Computed values

[PBEsol] SnSi4Ge5 [Cm], +1.6% uniaxial strain along [001] (remark: doubtful: the gap is so narrow that the bands may be inverted): conduction-band effective mass = 0.27 m₀
[PBE] GaAlO₃ [Cm], [100] axis strained uniaxially by +1.5%: conduction-band effective mass = 0.31 m₀